Computed values

HSE06 ΔSCF on r2SCAN+rVV10 geometries gives a surface Hf atom (bonded to 6 O, and to N of the adsorbate; 1.4 Å below the adsorbate-free surface's top heavy atom) beside intact adsorbed HfCp(NMe2)3 on amorphous HfO2 with a surface OH density of 6.7 nm⁻² (coverage 0.84 per nm²) (remark: its lab check passed, but had no case like this; one small patch, and a learned potential made the glass; its calibration, in a metal, may not carry over; at best metastable, as a reacted form is lower; a bond of the surface opens; less sure for a transition metal in a compound) a Hf 4f7/2 core-level binding energy (CLBE, from the surface's pre-adsorption vacuum level, aligned to one measured peak) of 21.07 eV.
r2SCAN+rVV10 gives BCl3 adsorbed at the bare (100) face of cubic TaN, distorted (coverage 0.65 per nm², intact) (remark: distant slab atoms move, so it may depend on the cell's size; the thin slab distorts; the surface is metastable, as it has a lower form; a bond of the surface opens) a shortest bond from adsorbate Cl to surface Ta of 2.60 Å, a shortest bond from adsorbate B to surface N of 1.48 Å and a largest Δr(B–Cl) upon adsorption of 0.220 Å.
DD-RSH-CAM gives Fe_{Ti} in anatase TiO2 (remark: a charge may not be stable; this method missed its lab check on levels) a full width at half maximum of the emission band at room temperature for electron capture at charge 0 of 0.78 eV.
CCSD(T)//ωB97X-D3(BJ) gives gaseous CHI3 (name: triiodomethane) a vertical IE of 9.11 eV.